[PW91] B2 CoAl (space group Pm-3m, no. 221), nickel at the cobalt position, with 25% nickel: density of states within about 0.4 eV of the Fermi level = 0.517 states/eV per atom, spin polarisation near the Fermi level = 15.86 %, net spin moment of the cell = 0.783 μB, largest spin moment on one atom = 0.263 μB
[DFT (PBEsol)] Tb1 Te1 (space group Fm-3m, no. 225) (remark: doubtful): density of states within about 0.4 eV of the Fermi level = 3.590 states/eV per atom, spin polarisation near the Fermi level = -90.02 %
[DFT (r2SCAN)] Ge2 Si2 Ti1 Zr1 (space group C2, no. 5), aluminum at the silicon position (10-fold site), with 8.33% aluminum: density of states within about 0.4 eV of the Fermi level = 0.341 states/eV per atom
[DFT (PBE)] CsCl-type LaZn (space group Pm-3m, no. 221), aluminum at the zinc position, 1 of 16 replaced: density of states within about 0.4 eV of the Fermi level = 0.978 states/eV per atom